Task: estimate the DFT-PBEsol result for a sheet of GeBiGaTe4 (constrained to the GeBiSbTe4 lattice).
Answer: density of states within about 0.2 eV of the Fermi energy 0.308 states/eV per atom

Q: What does PET-OMat-S (machine-learned potential) give for BTaC2 (P3m1)?
A: The enthalpy of formation is 0.57 eV/atom.

Task: estimate the DFT-PBE result for MgCuO2 (Amm2).
Answer: magnetic moment per atom 0.00 μB per atom

Task: estimate the DFT-PBE result for InGaN2 (P3m1) (uniaxially strained by -1.5% along [1-100]).
Answer: atomic volume 13.8 Å³ per atom